Computed values

| formula | symmetry | system | functional | result |
|---|---|---|---|---|
| monoclinic Al₄Ni₃Pt | Pm, No. 6 | under uniaxial strain of +2% in the [010] direction | DFT (PBEsol) | longest distance from Al to its first shell of neighbours 2.952 Å; mean transverse strain -0.565 % |
| InGaAlP3 | Imm2 | +2% biaxial strain in the (001) plane | DFT (PBE) | longest distance from Al to its first shell of neighbours 2.418 Å; strain normal to the (001) plane -1.952 % |